Calculated properties

r2SCAN+rVV10 predicts that a surface N atom (bonded to 3 Ga, and to Al of the adsorbate; 0.1 Å above the adsorbate-free surface's top heavy atom; one of 2 alike) beside reacted AlEt3 (split into C2H5Al (on Ga and N) and 2 × C2H5 (on Ga)) on bare GaN(10-10) (coverage 1.01 per nm²) (remark: other products may be lower) has a minimum N–Ga bond length of 1.95 Å, a largest bond length d(N–Ga) of 2.04 Å and a substrate–adsorbate bond distance d(N–Al) of 1.88 Å.